Computed values

EuSe2 [I4/mcm] by PBE -> volume 26.0 Å³/atom
MnI2 [P-3m1] by r²SCAN -> volume 35.5 Å³/atom